Calculated properties

1. AlH2(iPr-amd) adsorbed on Al/Ni-terminated NiAl(110), iPr-amd: N,N'-diisopropylacetamidinate: rev-vdW-DF2 shortest bond from adsorbate Al to surface Ni 2.40 Å, shortest bond from adsorbate Al to surface Al 2.90 Å, shortest bond from adsorbate H to surface Ni 1.54 Å, Al-C bond length within the adsorbate 2.35 Å, longest C-C bond length within the adsorbate 1.53 Å, Al-N bond length within the adsorbate 1.92 Å